Computed values

Cl-substituted Si(100)-(2×1):OH,H (2.5 Cl/nm² replacing OH, originally one OH and one H per dimer with every OH on the same side of the row), recoil ejection of Cl from the surface, outward normal impulse on the chlorine atom, bound to 1 surface silicon atom and recessed 0.16 Å from the highest atom, 1.18 nm² simulation cell at 0 K by r²SCAN -> length of its Cl-Si bond to the surface (before the kick) 2.07 Å, Bader charge of the kicked Cl (before the kick) -0.75 e